Compound, System, Theory, Remark, Quadrupole coupling C_Q of ¹⁷O [MHz]
low-density amorphous InGaZnO4 (5.53 g/cm³), "O atom (bonded to 2 In and 1 Ga; 2.87 Å from the defect) at interstitial H (charge -1; as a hydroxyl; nearest metals Ga at 2.6 Å, Ga at 2.7 Å, Zn at 2.8 Å, In at 2.9 Å and In at 3.0 Å)", LAK on r²SCAN geometries, "such values missed their lab check; a learned potential made the glass; metals trap two of the electrons, and in HSE06 such forms are almost never as stable as charge +1; includes a lasting rearrangement of the glass", 4.56